FeBr3 (R-3) (at 0.5 GPa) was studied in DFT (LDA), where its net moment equals 0.0 μB/atom. tetragonal Cs2CrClBr5 (I4mm) (+2.4% biaxial (001) strain at constant perpendicular cell length) was studied in rev-vdW-DF2+U, where its net moment equals 0.3 μB/atom.